{"formula": "alpha-osmium tetraphosphide (010)", "sg": "P2₁/c", "case": "slab thickness = 18.7 Å", "xc": "r2SCAN+SOC", "ionization potential [eV]": 5.54}
{"formula": "IrSbTe (001)", "sg": "P2₁3", "case": "slab thickness = 6.4 Å", "xc": "LDA", "ionization potential [eV]": 4.92}